## gaseous Al(CF3)Cl2, name: dichloro(trifluoromethyl)aluminium
binary-encounter-Bethe (BEB) theory on Hartree-Fock orbitals with an ωB97M-V threshold results
remark: not checked against measurements
peak total electron-impact ionization cross section: 11.9 Å²
electron energy at the peak of the ionization cross section: 88 eV

## Si(100)-p(2×2) + 1.7 HF/nm², adsorbed on the bare buckled-dimer surface, 1.18 nm² surface cell
RPBE//r2SCAN+rVV10 results
remark: r2SCAN+rVV10 missed its lab check on level shifts
shift of the vacuum level from the unmodified surface (against the potential deep in the slab): 0.22 eV

## NiAl(110) slab with Al/Ni termination carrying adsorbed Al(N(CH3)2)
rev-vdW-DF2 results
remark: this method missed its lab check
formation energy (against Al(s), CH4(g), NH3(g) and H2(g)): 0.65 eV

## the gas-phase reaction P(NMe2) → P + NMe2
a collision-limit estimate on ωB97M(2)//PBE0-D3(BJ) results
remark: not checked against measurements
log10 of an upper bound on the high-pressure rate constant in s⁻¹ (200 °C): -13.8
log10 of an upper bound on the high-pressure rate constant in s⁻¹ (300 °C): -8.4
log10 of an upper bound on the high-pressure rate constant in s⁻¹ (400 °C): -4.6

## reaction Rh(CH2CHCHCH)(Cp)* → Rh(Cp)* + CH2CHCHCH* on Rh(111)
r2SCAN+rVV10//rev-vdW-DF2 results
remark: this method puts whole depositions too far uphill; the slab's lower magnetic state isn't used
reaction energy (each species adsorbed separately): -0.01 eV

## Ni + Hg system (two neutral atoms in free space), lowest state found, referenced to the free atoms
scalar-relativistic LDA results
remark: not checked against measurements
interaction energy (0.8 Å apart): 460.3 eV
interaction energy (0.9 Å apart): 280.3 eV
interaction energy (1 Å apart): 175.4 eV
interaction energy (1.1 Å apart): 111.5 eV
interaction energy (1.2 Å apart): 70.86 eV
interaction energy (1.3 Å apart): 44.69 eV

## H interstitial in a metal–insulator–metal stack of amorphous HfO2 with W(110) electrodes, interface 1, 1.6 Å from the electrode's surface plane, 8.8×10¹³ /cm²
r²SCAN results
remark: one site in one model
number of Bader electrons that the electrode gains from the defect: -0.38
length of the H atom's shortest bond, to W: 1.78 Å
Bader charge of the H atom: -0.47 e

## amorphous InGaZnO_x (In/Ga/Zn molar ratio 1/2/1), O atom (neighbours Ga at 1.82 Å (which has 4 O), Zn at 2.01 Å (5 O), In at 2.10 Å (6 O)), non-defective cell, melt-quench realization 3, spectrum broadened by 1 eV, photon energies calibrated using the experimental ZnO peak
r2SCAN with half a core hole results
remark: not checked against measurements; a learned potential made the glass
peak cross-section of the O K-edge absorption (1st of 3 peaks): 0.95 Mb
peak cross-section of the O K-edge absorption (2nd of 3 peaks): 0.97 Mb
peak cross-section of the O K-edge absorption (3rd of 3 peaks): 0.87 Mb

## amorphous indium-gallium oxide (1:1 In:Ga), O atom (bonded to 2 In and 2 Ga; 3.14 Å from the defect) at interstitial H (charge +1; as a hydroxyl; nearest metals Ga at 2.5 Å, Ga at 2.6 Å, In at 2.7 Å, In at 3.0 Å and In at 3.0 Å)
r²SCAN results
remark: not checked against measurements; a learned potential made the glass; without the cell's charged background, about 0.2 eV higher per unit of positive charge; with the core hole its sign may differ
initial-state O 1s binding-energy shift (relative to its element's mean in the defect-free film): -0.02 eV
initial-state O 1s binding-energy shift (relative to the same atom without the defect): 0.34 eV

## amorphous InGaZnO4 quenched at 3 K/ps, O atom (neighbours Zn at 1.95 Å (which has 4 O), Ga at 2.03 Å (5 O), In at 2.15 Å (3 O), In at 2.15 Å (6 O); 3.32 Å from the defect) at an O vacancy (charge +1; the missing O was bonded to 1 In, 1 Ga and 2 Zn; nearest metals In at 1.7 Å, Ga at 2.0 Å, Zn at 2.3 Å, Zn at 2.6 Å and Ga at 3.5 Å)
LAK on r2SCAN geometries results
remark: a learned potential made the glass; this form is never the stable one in HSE06
net s spin on the atom (in its PAW sphere): 0.002 electrons
net p spin on the atom (in its PAW sphere): 0.044 electrons

## the gas-phase dissociative ionization e⁻ + NiCl(OH) → Ni(OH) + Cl⁺ + 2 e⁻
CCSD(T)//ωB97X-D3(BJ) results
remark: not checked against measurements; spin-contaminated
thermochemical threshold energy at 0 K: 17.18 eV

## Ti(HCl)(NH)Cl adsorbed on the N/Ti termination of TiN(100)
optB88-vdW//rev-vdW-DF2 results
remark: the same calculation in rev-vdW-DF2 missed its lab check
formation energy (against Ti(s), HCl(g), NH3(g) and H2(g)): -3.07 eV

## InP(100)-(2×2), ending in P dimers with one H each, etch step *PH + HI(g) → I (on 1 P) + *PH-H (HI splitting its H-I bond), 1.39 nm² surface cell
HSE06-D3(BJ)//r2SCAN+rVV10 results
remark: not checked against measurements
adsorption energy before reaction (negative if bound): -0.43 eV
reaction energy (from the separated reactants to the product): 0.54 eV

## the reaction CH3CC* → CH2CC* + H* on Mo/N-terminated β-Mo2N(001)
harmonic transition-state theory on RPBE//rev-vdW-DF2 results
remark: the program warned about an electronic state
log10 of the backward rate constant in s⁻¹ (300 °C, per site at unit coverages): 5.7

## gas-phase dissociation TeCl(SMe) → Te(SMe) + Cl
B2GP-PLYP-D3(BJ)//ωB97X-D3(BJ) results
remark: not checked against measurements
bond dissociation energy at 0 K: 2.54 eV

## gas-phase reaction MoO2I2 + NH3 → MoO2I(NH2) + HI
r2SCAN-D4//PBE0-D3(BJ) results
remark: not checked against measurements
reaction enthalpy at 298 K: 48.7 kJ/mol